r²SCAN+rVV10 gives BaAl2Te4 [No. 66] a nearest-neighbour Al–Te distance of 2.62 angstrom and a nearest-neighbour Ba–Te distance of 3.59 angstrom.

r²SCAN predicts that PuRh2Si2 [No. 139] has a nearest-neighbour Rh–Si distance of 2.39 angstrom and a nearest-neighbour Pu–Si distance of 3.12 angstrom.

r²SCAN+rVV10 predicts that Ba6AsS4 [Cmcm] has a nearest-neighbour Ba–S distance of 3.13 angstrom and a nearest-neighbour Ba–As distance of 3.31 angstrom.

r²SCAN gives Ru3Pt2 [No. 12] a nearest-neighbour spacing d(Ru–Ru) of 2.63 angstrom and a nearest-neighbour Ru–Pt distance of 2.67 angstrom.